Calculated properties

r2SCAN predicts that a carbon–magnesium defect pair (C_O–Mg_Hf) in baddeleyite-type hafnium(IV) oxide (net charge +1, oxygen site of coordination number 3, defect symmetry C1) has an interatomic distance d_C–O from the defect C, averaged over 2 adjacent O atoms of 1.430 angstrom and a net integrated spin magnetization of 1 μB.